Si DB with Si_2O backbonding near the HfSiO4/Si(001) interface, top interface HfSiO4/Si(001), no. 1, 0.7 Å on the Si side / HSE (remark: one site in one model; this method failed its lab check) / transition level above valence band of amorphous HfSiO4 (0/-1): 3.82 eV / transition level below conduction band of amorphous HfSiO4 (0/-1): 2.08 eV